Calculated properties

RuCo3 (space group C2/m) by PBE => mean bond length between the Ru site and its 12 nearest neighbours 2.551 Å
CoRu2Ni (space group Cm) by PBEsol => mean bond length between the Ru site and its 12 nearest neighbours 2.568 Å